Computed values

crystal; space group; system; functional; result
AlSb; F-43m; Fe on Al's site, charge -1, 4 unpaired electrons; DFT (r2SCAN); "Fe self-force constant along the softest principal axis 6.9 eV/Å²; on-site force constant of Fe along the intermediate principal axis 7.1 eV/Å²; maximum principal value of the onsite force-constant tensor Φii of the iron atom 7.1 eV/Å²"
periclase (magnesia); -; interstitial iron atom (Fe_i), charge state +3, 5 unpaired electrons; DFT (PBEsol); diagonal element of the isotropic on-site force-constant matrix of Fe 29.8 eV/Å²